We ran r²SCAN+U on FeGa₂(PO₄)₃ [C2] and found that its shear modulus is 25 GPa and its Young's modulus is 60 GPa.
When MgOsO₄ [Cmmm] is calculated with HSE06 hybrid DFT, the calculated band gap is 1.7 eV.